Ba2IrZn (Amm2, no. 38) by r²SCAN -> σ_abs/V for a small spherical nanoparticle in water at λ = 400–700 nm 18 μm²/μm³, σ_abs/V for a small spherical nanoparticle in water at λ = 700–1350 nm 6.0 μm²/μm³
Ge4Ir2Sr3 (C2/m, no. 12) by r²SCAN -> σ_abs/V for a small spherical nanoparticle in water at λ = 400–700 nm 17 μm²/μm³, σ_abs/V for a small spherical nanoparticle in water at λ = 700–1350 nm 6.7 μm²/μm³